Simulation summary

When In2O [Pn-3m] is calculated with PBEsol (remark: doubtful), the density is 6.412 g/cm3. In experiments on In2O (phase not stated), the density is 6.99 g/cm³.